Calculated properties

compound & symmetry & system & theory & cell parameter a [angstrom] & cell length b [angstrom] & c-axis length [angstrom] & ρ [g/cc] & average nearest-neighbor distance [angstrom] \\
\hline
HfTa3Nb4 & Cmmm & - & r2SCAN meta-GGA & 6.660 & 13.31 & 3.340 & 12.26 & 2.859 \\
ordered KAl$_{0.5}$Ga$_{0.5}$Se$_2$ & C2, No. 5 & ordering with C2 symmetry, 100% of pairs unlike & HSE06 hybrid DFT & 8.462 & 11.03 & 6.208 & 3.274 & 2.639 \\